Simulation summary

- Ag3PbF7 (space group Cm): r2SCAN shifted to the HSE06 gap calculated absorption threshold measured from the band-gap energy 0.16 eV, direct optical absorption onset E$_{onset}$ at 10 μm⁻¹ 3.00 eV, direct absorption coefficient at 589 nm 2.3 per μm, limiting efficiency of a 0.5-micrometre-thick solar cell based on the direct absorption spectrum 23.1 %
- NaHg(SO$_4$)F (space group C2/c, No. 15): r2SCAN meta-GGA calculated band-gap energy 2.50 eV
- La$_2$Ni$_4$ZnSn$_3$ (space group P$\bar{4}$m2, No. 115): r2SCAN meta-GGA DOS at the Fermi level 0.67 per eV per atom
- Sb$_2$S$_3$ (space group R$\bar{3}$m, No. 166): r2SCAN+rVV10 effective mass of electrons in the (001) plane 0.18 m_0, electron effective mass along [001] 1.8 m_0